Simulation summary

CdCON$_{2}$H$_{4}$Cl$_{2}$ [P$\bar{1}$] | r²SCAN+rVV10 | mean on site force constant (Cd): 106 N/m | mean on site force constant (C): 952 N/m | mean on site force constant (O): 416 N/m | mean on site force constant (N): 876 N/m | mean on site force constant (H): 271 N/m | mean on site force constant (Cl): 64 N/m
Ca$_{3}$Si$_{2}$P$_{4}$ [P2$_{1}$/c] | r²SCAN | mean on site force constant (Ca): 77 N/m | mean on site force constant (Si): 225 N/m | mean on site force constant (P): 142 N/m
L10 MnIr | r²SCAN | mean on site force constant (Mn): 172 N/m | mean on site force constant (Ir): 212 N/m
γ-CoV$_{2}$O$_{6}$ | r²SCAN+U | mean on site force constant (Co): 177 N/m | mean on site force constant (V): 623 N/m | mean on site force constant (O): 248 N/m
Ca3Cr3N5 [P-1] | r²SCAN | mean on site force constant (Ca): 109 N/m | mean on site force constant (Cr): 319 N/m | mean on site force constant (N): 175 N/m
EuDy$_{2}$S$_{4}$ [Pnma] | r²SCAN | mean on site force constant (Eu): 64 N/m | mean on site force constant (Dy): 137 N/m | mean on site force constant (S): 105 N/m
CdSiAsP [Cc] | r²SCAN | mean on site force constant (Cd): 93 N/m | mean on site force constant (Si): 218 N/m | mean on site force constant (As): 173 N/m | mean on site force constant (P): 186 N/m
Ni$_{2}$GaSe$_{2}$S [Cc] | r²SCAN | mean on site force constant (Ni): 109 N/m | mean on site force constant (Ga): 156 N/m | mean on site force constant (Se): 147 N/m | mean on site force constant (S): 173 N/m
Tb$_{4}$N$_{2}$Se$_{3}$ [C2/m] | r²SCAN | mean on site force constant (Tb): 181 N/m | mean on site force constant (N): 197 N/m | mean on site force constant (Se): 101 N/m
Rb4MnBr6 [R-3c] | r²SCAN+U+rVV10 | mean on site force constant (Rb): 30 N/m | mean on site force constant (Mn): 64 N/m | mean on site force constant (Br): 41 N/m
Li3Nd3W2O12 [Ia-3d] | r²SCAN | mean on site force constant (Li): 92 N/m | mean on site force constant (Nd): 210 N/m | mean on site force constant (W): 587 N/m | mean on site force constant (O): 213 N/m
Pt$_{3}$Ga$_{7}$ [Im$\bar{3}$m] | r²SCAN | mean on site force constant (Pt): 177 N/m | mean on site force constant (Ga): 96 N/m
LaAgGeTe3 [P21/m] | r²SCAN+rVV10 | mean on site force constant (Ag): 58 N/m | mean on site force constant (La): 84 N/m | mean on site force constant (Ge): 47 N/m | mean on site force constant (Te): 76 N/m
Y2RhSbO7 [Imma] | r²SCAN | mean on site force constant (Y): 199 N/m | mean on site force constant (Rh): 473 N/m | mean on site force constant (Sb): 592 N/m | mean on site force constant (O): 223 N/m
BaZn$_{2}$ [C2/c] | r²SCAN | mean on site force constant (Ba): 53 N/m | mean on site force constant (Zn): 39 N/m
linzhiite (FeSi$_{2}$) | r²SCAN | mean on site force constant (Fe): 232 N/m | mean on site force constant (Si): 198 N/m
Mg$_{2}$AlO$_{2}$(BO$_{3}$) [Pbam] | r²SCAN | mean on site force constant (Mg): 210 N/m | mean on site force constant (Al): 295 N/m | mean on site force constant (B): 639 N/m | mean on site force constant (O): 317 N/m
monoclinic NdAl₃B₄O₁₂ [C2/c] | r²SCAN | mean on site force constant (Nd): 235 N/m | mean on site force constant (Al): 310 N/m | mean on site force constant (B): 638 N/m | mean on site force constant (O): 375 N/m
Mg$_{2}$CdZn$_{2}$Te$_{5}$ [I$\bar{4}$m2] | r²SCAN+rVV10 | mean on site force constant (Mg): 84 N/m | mean on site force constant (Cd): 83 N/m | mean on site force constant (Zn): 77 N/m | mean on site force constant (Te): 107 N/m
Ni2NbBO6 [Pnma] | r²SCAN+U | mean on site force constant (Ni): 206 N/m | mean on site force constant (Nb): 554 N/m | mean on site force constant (B): 440 N/m | mean on site force constant (O): 277 N/m
CuSbAs$_{2}$ [I$\bar{4}$2d] | r²SCAN+rVV10 | mean on site force constant (Cu): 100 N/m | mean on site force constant (Sb): 154 N/m | mean on site force constant (As): 135 N/m
CdBeO2 [Pna21] | r²SCAN | mean on site force constant (Cd): 159 N/m | mean on site force constant (Be): 224 N/m | mean on site force constant (O): 225 N/m
SrCa$_{5}$O$_{6}$ [C2/m] | r²SCAN | mean on site force constant (Sr): 162 N/m | mean on site force constant (Ca): 141 N/m | mean on site force constant (O): 115 N/m
Ca$_{2}$MgPd$_{2}$ [Immm] | r²SCAN | mean on site force constant (Ca): 60 N/m | mean on site force constant (Mg): 76 N/m | mean on site force constant (Pd): 64 N/m
Sr$_{2}$Cu(PO$_{4}$)$_{2}$ [C2/m] | r²SCAN | mean on site force constant (Sr): 109 N/m | mean on site force constant (Cu): 238 N/m | mean on site force constant (P): 1013 N/m | mean on site force constant (O): 330 N/m
Li$_{3}$Y(BO$_{3}$)$_{2}$ [P2$_{1}$/c] | r²SCAN | mean on site force constant (Li): 85 N/m | mean on site force constant (Y): 249 N/m | mean on site force constant (B): 633 N/m | mean on site force constant (O): 320 N/m
SrLaCuTe$_{2}$Se [Cmcm] | r²SCAN+rVV10 | mean on site force constant (Sr): 50 N/m | mean on site force constant (La): 116 N/m | mean on site force constant (Cu): 41 N/m | mean on site force constant (Te): 87 N/m | mean on site force constant (Se): 87 N/m
C6H12N2S2 [P21/c] | r²SCAN+rVV10 | mean on site force constant (C): 732 N/m | mean on site force constant (H): 232 N/m | mean on site force constant (N): 692 N/m | mean on site force constant (S): 235 N/m
C$_{12}$H$_{6}$MnN$_{2}$O$_{4}$ [C2/c] | r²SCAN+rVV10 | mean on site force constant (Mn): 132 N/m | mean on site force constant (C): 804 N/m | mean on site force constant (O): 412 N/m | mean on site force constant (N): 608 N/m | mean on site force constant (H): 231 N/m
Ta3W [P4/mmm] | r²SCAN | mean on site force constant (Ta): 200 N/m | mean on site force constant (W): 200 N/m
TiCuSn [P6$_{3}$mc] | r²SCAN | mean on site force constant (Ti): 110 N/m | mean on site force constant (Cu): 97 N/m | mean on site force constant (Sn): 163 N/m
CaMgGeO$_{4}$ olivine | r²SCAN | mean on site force constant (Ca): 147 N/m | mean on site force constant (Mg): 152 N/m | mean on site force constant (Ge): 605 N/m | mean on site force constant (O): 233 N/m